DFT results

Formula & Space group & Theory & Result \\
\hline
CaCuTeF & P4/nmm, No. 129 & r2SCAN meta-GGA & mean onsite force constant of the calcium atoms 78 N/m; mean onsite force constant of the copper atoms 39 N/m; mean onsite force constant of the tellurium atoms 108 N/m; mean onsite force constant of the fluorine atoms 70 N/m \\
BaSi(PO4)2 & C2/m & r2SCAN meta-GGA & mean onsite force constant of the barium atoms 91 N/m; mean onsite force constant of the silicon atoms 484 N/m; mean onsite force constant of the phosphorus atoms 1056 N/m; mean onsite force constant of the oxygen atoms 389 N/m \\
YBiF₆ (yttrium bismuth fluoride) & Fm3̄m, No. 225 & r2SCAN meta-GGA & mean onsite force constant of the yttrium atoms 277 N/m; mean onsite force constant of the bismuth atoms 234 N/m; mean onsite force constant of the fluorine atoms 78 N/m \\
MgRh₂IrO₆ (magnesium rhodium iridium oxide) & R3, No. 146 & r2SCAN meta-GGA & mean onsite force constant of the magnesium atoms 167 N/m; mean onsite force constant of the rhodium atoms 446 N/m; mean onsite force constant of the iridium atoms 610 N/m; mean onsite force constant of the oxygen atoms 247 N/m \\
LaBiO₄ (lanthanum bismuth oxide) & C2/c, No. 15 & r2SCAN meta-GGA & mean onsite force constant of the lanthanum atoms 187 N/m; mean onsite force constant of the bismuth atoms 422 N/m; mean onsite force constant of the oxygen atoms 156 N/m \\
ScSbO4 & P21/c & r2SCAN meta-GGA & mean onsite force constant of the scandium atoms 233 N/m; mean onsite force constant of the antimony atoms 573 N/m; mean onsite force constant of the oxygen atoms 234 N/m \\
BaGeN₂ & Cmce, No. 64 & r2SCAN meta-GGA & mean onsite force constant of the barium atoms 87 N/m; mean onsite force constant of the germanium atoms 427 N/m; mean onsite force constant of the nitrogen atoms 229 N/m \\
K3P11 & Pbcn & r2SCAN+rVV10 & mean onsite force constant of the potassium atoms 28 N/m; mean onsite force constant of the phosphorus atoms 180 N/m \\
Bi₆SnSe₁₀ (bismuth tin selenide) & R3̄m, No. 166 & r2SCAN+rVV10 & mean onsite force constant of the bismuth atoms 85 N/m; mean onsite force constant of the tin atoms 51 N/m; mean onsite force constant of the selenium atoms 72 N/m \\
K₃ScSb₂O₆ & P3̄m1, No. 164 & r2SCAN meta-GGA & mean onsite force constant of the potassium atoms 48 N/m; mean onsite force constant of the scandium atoms 206 N/m; mean onsite force constant of the antimony atoms 420 N/m; mean onsite force constant of the oxygen atoms 177 N/m \\
Ba2CaUO6 & P21/c & r2SCAN meta-GGA & mean onsite force constant of the barium atoms 89 N/m; mean onsite force constant of the calcium atoms 150 N/m; mean onsite force constant of the uranium atoms 665 N/m; mean onsite force constant of the oxygen atoms 135 N/m \\
SrBi₆O₄(PO₄)₄ & P1̄, No. 2 & r2SCAN meta-GGA & mean onsite force constant of the strontium atoms 117 N/m; mean onsite force constant of the bismuth atoms 188 N/m; mean onsite force constant of the phosphorus atoms 962 N/m; mean onsite force constant of the oxygen atoms 277 N/m \\